Q: What does r2SCAN+SOC give for a neutral Si vacancy in BaZnAlSi2 [I-4m2] (25-atom cell, from the pure elements)?
A: The E_f is 1.01 eV.

Q: What does r²SCAN give for a neutral silicon monovacancy (V_Si) (site 3 of 10) in ordered Ge₀.₅Si₆.₅C [Cm] (32-atom cell, μi = μi(pure element))?
A: The E_f is 1.75 eV.